Within r2SCAN on HSE06 geometries, the N–Hf complex (N_O–Hf_Al) in sapphire (Al2O3) (charge -1, spin 1/2, about C1 symmetry, nucleus: O with 3 Al at 1.81 to 1.94 Å and 1 Hf at 2.07 Å, 2.07 Å from the atom with the most spin) is found to have an eQV_zz/h at the ¹⁷O nucleus of 2.14 MHz and a spin density integrated over the atom's Voronoi cell of 0.077 electrons.
Ge_N at the ISF on the (111) plane in AlN (No. 216) (net charge -1, measured from its energy in the bulk on whichever side of the polar fault is lower in energy) was studied in r2SCAN (VASP) (remark: not checked against measurements; uncertain by about 0.02 eV from the potential step across the fault), where its segregation energy E_seg (negative if favourable) in locally hexagonal stacking, 0.3 Å from the fault centre on the anion-face side equals 0.509 eV, its E_site at d = 2.2 Å from the fault center (cation-face side, hexagonal layer) equals 0.639 eV, its segregation energy E_seg (negative if favorable) in locally cubic stacking, 2.8 Å from the fault center on the anion-face side equals 0.082 eV, its segregation energy in a cubic-stacked layer 4.7 Å from the fault centre towards the cation face equals 0.486 eV and its segregation energy in a cubic-stacked layer 12.3 Å from the fault centre towards the cation face equals 0.524 eV.
IrCl3 adsorbed on O-precovered Ir(111) with 9.7 O atoms per nm² (in-plane cell area 1.03 nm²) was studied in rev-vdW-DF2 (remark: this method missed its lab check on clean surfaces; the layer rearranges into a higher form than its reference, and a lower one may exist; it may split as it lands; the search may have missed a lower arrangement of the layer), where its adsorption energy relative to that on the clean surface (positive = destabilized) equals 1.90 eV.
Within B2GP-PLYP-D3(BJ)//ωB97X-D3(BJ), the gas-phase dissociative electron attachment e⁻ + Ni(vtms)(CO)3 → Ni(vtms)(CO)2⁻ + CO (vtms: vinyltrimethylsilane) (remark: not checked against measurements; the double hybrid and the other functionals disagree) is found to have a thermodynamic threshold energy at 0 K of 0.96 eV.
Within HSE06+D3(BJ), a regular Al-O bond near the interface of an amorphous Al2O3 film on SnO(001) (0.4 Å into the amorphous Al2O3 from interface 1, total charge 0, reaction: Al-O + H2 → Al-H + H-O) (remark: one path at one site in one model; an end point may not be fully relaxed; may include a change elsewhere in the stack; not checked against measurements) is found to have an energy of the reaction-path starting point relative to the neutral site and H2 at infinite separation of 0.80 eV and a transition-state energy, E_TS, with the bare neutral site and H2 in the gas phase as the energy zero of 1.15 eV.
A Zn atom (with a share of the trapped electrons; neighbours O at 2.01, 2.07 and 2.09 Å; nearest metal Zn at 2.61 Å; 1.6 Å from the defect) at an O vacancy (charge 0; the missing O was bonded to 4 Zn; nearest metals Zn at 1.6 Å, Zn at 1.7 Å, Zn at 1.8 Å, Zn at 2.0 Å and Zn at 3.4 Å) in amorphous indium-zinc oxide (1:5 In:Zn) was studied in r2SCAN ΔSCF (remark: not checked against measurements; a learned potential made the glass), where its Zn 2p XPS binding energy shift vs. the mean over Zn atoms in the defect-free film equals 0.24 eV.
SiHCl3(ads) on freestanding ML-WSe2 (non-dissociative adsorption, θ = 0.66 nm⁻²) was studied in r2SCAN+rVV10, where its Q_Bader(adsorbate), net equals -0.01 e and its change in vacuum level on adsorption equals -0.22 eV.
Within RPBE//r2SCAN+rVV10, the removal of one surface atom as Al(g) on Al(100) slab, initially bare, with N surface coverage of 0.8 atoms per square nanometre (surface area of 1.27 nm² per cell) (remark: not checked against measurements; a rebuilt layer, which a real surface needn't reach; an upper bound) is found to have an E_removal (easiest site found, any ligands from the surface) of 3.90 eV.
Within ωB97M-V/SMD//B3LYP-D4, the intermediate in the aqueous oxidation of the Si-H bond of Si(SiH3)2F-H (a cluster model of silicon) by ClO⁻ (3 further explicit waters, etchant at 1 mol/L, multistep oxidation; at this point: adduct) is found to have a Si(central)–H(leaving) Wiberg index of 0.90, an IAO charge on the central Si atom of 0.75 e, an IAO charge on the leaving H of -0.17 e and a Wiberg bond index (WBI) for the new Si-O bond of 0.39.
the intermediate in the aqueous oxidation of the Si-H bond of Si(GeH3)3-H (a cluster model of SiGe) by H2O2 with NH3 (3 further explicit waters, etchant at 1 mol/L, its parts already together, multistep oxidation; at this point: adduct) was studied in ωB97M-V/SMD//B3LYP-D4, where its Si(central)–H(leaving) Wiberg index equals 0.90, its IAO charge on the central Si atom equals 0.46 e, its IAO charge on the leaving H equals -0.15 e and its Wiberg bond index (WBI) for the new Si-O bond equals 0.37.
The vacancy–Be complex (V_Ga–Be_Ga) in GaN (net spin moment: 1 μB for charge +1, 0 μB for charge 0, metastable defect configuration for charge 0) was studied in DD-r2SCAN + one-dimensional multiphonon theory with HSE06 coupling (remark: the same atoms are lower as another defect; from an extrapolated curve; such values missed their lab check badly, and real capture can be far faster), where its σ_p(T = 300 K) for direct multiphonon capture of a hole at a defect of charge 0 equals 2.7e-20 cm².
A Zr atom (bonded to 6 O at 2.03 to 2.49 Å; 3.9 Å from the defect's centre; 6.0 Å into the amorphous Hf0.5Zr0.5O2 from the interface) at interstitial H (charge +2; spin moment 1 μB; 5.0 Å into the amorphous Hf0.5Zr0.5O2 from the interface) in a stack of Hf0.5Zr0.5O2 on SiO2 (both amorphous) was studied in r2SCAN ΔSCF on HSE06 geometries (remark: atoms' shifts narrowly missed their lab check; one small model of the interface; the mean of any spin-split line), where its Zr 3d core-level shift relative to the same atom in the defect-free structure equals 0.24 eV.
Within r2SCAN+rVV10, the reaction Te (adatom) + As (top layer) → Te (top layer) + As (adatom) (incorporation of an adatom) on clean (110) surface of InAs (A = 1.57 nm² per surface cell) is found to have a mean adatom–host bond distance for tellurium of 3.03 Å and an avg. Te-host bond distance (top-layer site) of 2.94 Å.
a metal–ferroelectric–metal stack (P4mm KNbO3 (001) film, NiAl (001) electrodes with Ni termination, short-circuited) (16 cation planes thick, ending in NbO2 below and KO above, CsCl-type NiAl strained to fit the film, abrupt single-domain model, polarized toward the top interface, reached by spontaneous reversal from the opposite polarity) was studied in LDA on r2SCAN+rVV10 geometries (remark: not checked against measurements; sensitive to the k-mesh; carriers spilled into the film in r2SCAN+rVV10, so barriers and fields reflect a pinned band edge, not the interface), where its out-of-plane electric field E_film (negative if opposed to the polarization P) equals -0.3 MV/cm.
Within DFT (LDA), rocksalt MgO with 2 substitutional Al_Mg and 1 V_Mg per 16 f.u. (lowest-energy config. found, stress = 0, SG I4/mmm, pseudocubic a ≤ b ≤ c) (remark: not checked against measurements) is found to have a cell length a of 4.128 Å, a b of 4.135 Å, a lattice parameter c of 4.135 Å and a V/f.u. of 17.65 Å^3.
Substitutional Ti on the La site (Ti_La) in hexagonal La2O3 (No. 164) (net spin moment: 1 μB for charge 0, 0 μB for charge -1, metastable defect configuration for charge 0) was studied in DFT-r2SCAN (remark: the spin is unsure; from an extrapolated curve; such values missed their lab check), where its relaxation energy in charge state -1, from the equilibrium geometry of charge state 0 equals 1.07 eV.